Calculations on CuPd₂Sc₃ in P4/mmm, no. 123 with PBEsol yield a lowest optical phonon at the zone centre (negative if imaginary) of 84.05 cm⁻¹.